Task: estimate the RPBE on r²SCAN geometries result for scandium diffusion by exchange with a vacancy in Mo3Al (No. 223) (Mo-site species + V_Mo pair, chemical-potential range cut off by elemental precipitation or spontaneous vacancies, stability against other compounds not imposed) (remark: the same calculation in r2SCAN missed its lab check; an upper bound; diffusion in real samples may be far faster).
Answer: diffusion activation energy at the equilibrium vacancy concentration under Mo-rich conditions 6.02 eV and diffusion activation energy at the equilibrium vacancy concentration under Al-rich conditions 5.72 eV

Task: estimate the optB88-vdW//rev-vdW-DF2 result for the reaction NH2* + O* → NH* + OH* on Si-terminated Mo5Si3(110) (remark: the same calculation in rev-vdW-DF2 missed its lab check).
Answer: transition-state energy relative to the separately adsorbed reactants 1.93 eV

Q: What does DFT-r2SCAN give for Co diffusion along the coincidence interface of Ru(0001) with β-Si3N4(0001) (25:3 supercell match, relative rotation 30°, with the strain (2.6% and 2.6%) applied to Si3N4) (remark: this method missed its lab check; an idealized interface)?
A: The diffusion activation energy along [2-1-10], including any defect formation is 2.94 eV, the diffusion activation energy along [01-10], including any defect formation is 2.94 eV, the activation energy in the easiest direction minus the bulk value is -1.86 eV and the Q_gb,min − Q_bulk + E_seg is -2.55 eV.

Task: estimate the ωB97M-V/C-PCM//B3LYP-D4 result for the aqueous cleavage of the Hf-O bond of Hf(OH)3-OZr(OH)3 (a cluster model of doped or mixed HfO2) by H3PO4 (plus 3 explicit H2O, etchant conc. 1 M, route beginning with attachment of the incoming group to the metal) (remark: this method missed its lab check; the change with temperature is unreliable; the metal has fewer neighbors than in many solids, so may react far more easily than its film; the metal may hold too few waters; ωB97M-V's barriers on metals are below measured ones; forms with a further bridge, which can be much lower, were left out).
Answer: log10 k (Eyring, per bond, k in s⁻¹, 80 °C, 1 M etchant) 1.6 and log10 k (Eyring, per bond, k in s⁻¹, 160 °C, 1 M etchant) 3.6

Q: What does r²SCAN+rVV10 give for the band of the antisymmetric deformation of CH3 bonded to C (mixed with the antisymmetric deformation of CH3 bonded to N; scissor of CH2 bonded to C and N; 9 modes per cell) at the reacting site after the step Hf(NEtMe)4 → Hf(NEtMe)3* + NEtMe* on p(2×2) asymmetric-dimer phase of bare Ge(100) (A_cell = 1.3 nm²) (remark: the product may have lower forms)?
A: The ω_harm (lowest mode of the band) is 1454 1/cm and the maximum harmonic wavenumber among the band's modes is 1488 1/cm.

Task: estimate the DFT-r2SCAN result for Zr (No. 194) (pure shear stress on the (0001) plane in the [2-1-10] direction).
Answer: true (Cauchy) shear stress when sheared by 1.4% 0.47 GPa, true (Cauchy) shear stress when sheared by 3.5% 1.15 GPa, true (Cauchy) shear stress when sheared by 7% 2.16 GPa, true (Cauchy) shear stress when sheared by 10.5% 2.93 GPa, true (Cauchy) shear stress when sheared by 14% 3.50 GPa and true (Cauchy) shear stress when sheared by 15.8% 3.66 GPa

Task: estimate the DFT-r2SCAN result for an O atom (bonded to 4 In; 2.71 Å from the defect) at an O vacancy holding one H (charge +1; as H on metal; the missing O was bonded to 4 In; nearest metals In at 2.3 Å, In at 2.4 Å, In at 2.5 Å, In at 2.5 Å and In at 3.0 Å) in amorphous In2O3 (remark: such values missed their lab check; a learned potential made the glass).
Answer: C_Q (e²qQ/h) of ¹⁷O 4.14 MHz and asymmetry parameter η of the electric field gradient tensor 0.17

Task: estimate the r²SCAN on r²SCAN+rVV10 geometries result for the reaction Si-CH3 + H2S → Si-SH + CH4 of one molecule with one Si-CH3 bond in porous organosilicate glass (SiCOH) with two methyl groups to three Si (modelled as Si27C18O45H54) (at one 1.84 Å bond picked as typical, with the attacked Si bonded to O at 1.62, O at 1.62, O at 1.64 and C at 1.84 Å, and the leaving C to H at 1.09, H at 1.09, H at 1.10 and Si at 1.84 Å at angles of 111°, 111° and 111° to the bond) (remark: the same calculation in r2SCAN+rVV10 missed its lab check on reaction energies; the glass is a bond-switching model).
Answer: reaction energy (relative to the gas-phase molecule and pristine glass, by-product in the gas phase, negative if exothermic) -0.63 eV

Q: What does DFT-HSE06 give for the vacancy–nitrogen complex (VSi–NC) in 3C-SiC (lowest-energy configuration for each charge state) (remark: the spin is unsure; not checked against measurements)?
A: The ΔE_f (q = +1, E_F = E_VBM) at a hydrostatic volume change ΔV/V_0 = -1.5% is 10 meV, the ΔE_f (q = +1, E_F = E_VBM) at a hydrostatic volume change ΔV/V_0 = +1.5% is -22 meV, the E_f(ε) − E_f(0) for charge state q = +1 with E_F at the VBM, biaxial strain ε = -2% in the (001) plane, most favorable orientation is 6 meV, the formation energy at -1% strain under [110] uniaxial stress relative to the unstrained crystal, charge state +1, energetically most favourable orientation, Fermi level at the valence band maximum is 26 meV and the formation energy at +1% strain under [110] uniaxial stress relative to the unstrained crystal, charge state +1, energetically most favourable orientation, Fermi level at the valence band maximum is -14 meV.

Task: estimate the HISS + transition-state theory with a kT/h prefactor result for a regular Al-O bond near the interface of Al2O3 on 4H-SiC(0001) (1.3 Å into the amorphous Al2O3 from interface 1, the Si face, (0001), of 4H-SiC against Al2O3, total charge 0, reaction: Al-O + H2O → Al-OH + H-O) (remark: one path at one site in one model; an end point may not be fully relaxed; r2SCAN's zero-point terms may not suit the hybrids; not checked against measurements).
Answer: log10(k_f/s⁻¹) with zero-point energy correction at 125 °C -3.6, log10(k_f/s⁻¹) with zero-point energy correction at 400 °C 3.4, log10 of the ZPE-corrected reverse rate constant in s⁻¹ at 125 °C 10.7 and log10 of the ZPE-corrected reverse rate constant in s⁻¹ at 400 °C 11.9

Task: estimate the rev-vdW-DF2 result for the reaction Al(N(CH3)2)(iPr-amd)* → Al(iPr-amd)* + N(CH3)2* on Al-terminated NiAl(100) (iPr-amd: N,N'-diisopropylacetamidinate).
Answer: transition-state Al–N bond length for the bond being broken 2.17 Å, transition-state imaginary-mode wavenumber with immobile slab atoms, sign dropped 72 1/cm and E_ZPE(TS) − E_ZPE(IS) -0.02 eV

Q: What does DFT-r2SCAN give for beryllium diffusion by exchange with a vacancy in Ag (No. 225) (occupying the Ag lattice site, associated with a missing Ag atom) (remark: this method missed its lab check on differences between solutes)?
A: The E_a for diffusion, equilibrium c_v is 1.12 eV and the activation energy of diffusion at a fixed vacancy concentration is 0.28 eV.

Task: estimate the RPBE//rev-vdW-DF2 result for RuCl3 on the Al/Ru-terminated (110) surface of RuAl (remark: the same calculation in rev-vdW-DF2 missed its lab check on binding energies; some starts fell apart, so it may be short-lived).
Answer: harmonic free energy of adsorption at 10 Pa and 200 °C -1.65 eV, harmonic free energy of adsorption at 10 Pa and 300 °C -1.35 eV and harmonic free energy of adsorption at 10 Pa and 400 °C -1.05 eV

Task: estimate the DD-r²SCAN result for Au on Ga's site in zinc-blende GaAs (F-43m) (net spin 2 μB at charge 0 and 1 μB at charge -1) (remark: the spin is unsure; such values missed their lab check).
Answer: relaxation energy in charge state 0, from the equilibrium geometry of charge state -1 0.10 eV, Huang–Rhys factor in charge state 0, starting from the geometry of charge state -1 8.4, effective harmonic phonon energy of the q = 0 potential energy curve in the 0/-1 configuration coordinate diagram 11 meV, relaxation energy in charge state -1, from the equilibrium geometry of charge state 0 0.11 eV, Huang–Rhys factor in charge state -1, starting from the geometry of charge state 0 8.7 and effective harmonic phonon energy of the q = -1 potential energy curve in the 0/-1 configuration coordinate diagram 11 meV

Task: estimate the rev-vdW-DF2 result for SiH2(a) → SiH(a) + H(a) on CoSi2(110)-Co/Si (remark: this method missed its lab check; the saddle has no imaginary mode on a rigid slab).
Answer: energy barrier for the surface reaction from the adsorbed initial state 0.02 eV

Q: What does PBEsol ΔSCF on r²SCAN+rVV10 geometries give for an I atom (bonded to Zr of the surface) of intact adsorbed SiH2I2 on clean monoclinic ZrO2(-111) surface (surface coverage 0.75 nm⁻²) (remark: its lab check passed, but had no case like this; partly dissociated, with a bond stretched by over 18%; at best metastable, as a reacted form is lower)?
A: The E_B(I 3d5/2) (adsorbate-free surface E_vac = 0, calibrated to one experimental line) is 624.26 eV.

Task: estimate the rev-vdW-DF2 result for the Zn_n cluster (n = 5) adsorbed on a 1T-phase HfS2 monolayer (no reaction with the surface) (remark: the same calculation in r2SCAN+rVV10 missed its lab check).
Answer: heaped or upright minus flat-lying energy difference 0.38 eV

Q: What does DFT-HSE06 give for Be on Ga's site next to Zn on Ga's site in wurtzite GaN (P63mc) (in its lowest form at each charge) (remark: the pair may not be bound; not checked against measurements)?
A: The lowest diagonal component of the elastic dipole tensor in its principal axes, for charge state -2 and a Fermi level at the valence band edge (positive if it swells the crystal) is -7.4 eV, the intermediate principal value of the force dipole tensor (elastic dipole, positive for dilation of the crystal) in the -2 charge state, E_F at the valence band top is -6.6 eV and the maximum eigenvalue of the elastic dipole tensor P_ij for q = -2 and E_F = E_VBM (positive = expansive) is -2.4 eV.

Q: What does RPBE on r²SCAN geometries give for interstitial cadmium (Cd_i) diffusion in ZrB2 (No. 191) (remark: not checked against measurements; a lower path may be missing)?
A: The activation energy for migration in the [001] direction is 4.73 eV, the upper bound on the barrier to 3D long-range migration, E_m is 4.76 eV and the interstitial migration energy E_m along a path that never takes a substitutional site is 0.21 eV.

Q: What does r²SCAN+rVV10 give for a 5-layer stack of InSe in AbbA BccB CaaC BccB AbbA stacking (sites lettered from the bottom, anions in capitals) (remark: not checked against measurements)?
A: The atom-averaged electrostatic potential of layer 2 minus that of layer 1 (counting from the bottom) is 13.0 mV, the areal density of electrons transferred upward from layer 1 to layer 2 is 0.19 ×10¹² cm⁻², the atom-averaged electrostatic potential of layer 3 minus that of layer 2 (counting from the bottom) is -0.7 mV, the areal density of electrons transferred upward from layer 2 to layer 3 is 0.31 ×10¹² cm⁻², the atom-averaged electrostatic potential of layer 4 minus that of layer 3 (counting from the bottom) is 0.7 mV and the areal density of electrons transferred upward from layer 3 to layer 4 is -0.31 ×10¹² cm⁻².

Q: What does DFT-PBEsol give for Co (No. 225) (under uniaxial tension along [100], all other stress components relaxed) (remark: past the first instability in PBEsol)?
A: The strain energy at 30% tensile strain is 457.9 meV atom⁻¹, the strain energy at 32.5% tensile strain is 516.1 meV atom⁻¹, the strain energy at 35% tensile strain is 574.7 meV atom⁻¹, the strain energy at 37.5% tensile strain is 633.3 meV atom⁻¹, the strain energy at 40% tensile strain is 691.6 meV atom⁻¹ and the strain energy at 42.5% tensile strain is 749.4 meV atom⁻¹.

Q: What does DFT-r2SCAN give for interstitially incorporated Sb in amorphous Ni50Ta50 (relaxed from the largest voids, site-averaged) (remark: a learned potential made the glass)?
A: The atoms-in-molecules (AIM) charge on Sb in its relaxed site is -0.62 e, the V_B(Sb), relaxed site is 20.9 Å^3, the magnetic moment on Sb at its relaxed site is 0 Bohr magnetons and the d_min(Sb–X) at rest, X = any neighbouring atom is 2.47 Å.

Q: What does r²SCAN+rVV10 give for the etch step (*N)3Si(OH) + H2O(g) + H2O(g) → (*N)2Si(OH)2 + *NH + H2O(g) (H2O breaking the Si-N back bond, with a second H2O as the proton's relay) on NH2/NH-terminated a-Si3N4 (4.3 NH2 nm⁻², 4.3 NH nm⁻²) (cleavage of the 1.78 Å bond of the Si initially coordinated by O at 1.65 Å and N at 1.73, 1.78 and 1.79 Å, cell area 1.16 nm²) (remark: not checked against measurements; its edge-sharing tetrahedra may be unusually reactive; one patch of a glass that a learned potential made; one site of one small amorphous model; the surface is metastable, as it has a lower form)?
A: The reaction energy from separated reactants to separated products is -0.14 eV and the relative energy of the adsorbed product state (separated reactants = 0) is -0.68 eV.

Task: estimate the DFT-r2SCAN result for a molybdenum substitutional on germanium (MoGe) in rutile GeO2 (No. 136) (spin magnetic moments of 2 and 3 μB in charge states 0 and -1, respectively) (remark: one charge would lose its carrier to a band; such energies were too low in their lab check).
Answer: vertical optical ionization energy, electron to the conduction band, initial charge state -1 0.37 eV and vertical luminescence energy for valence-band hole capture, initial defect charge -1 2.14 eV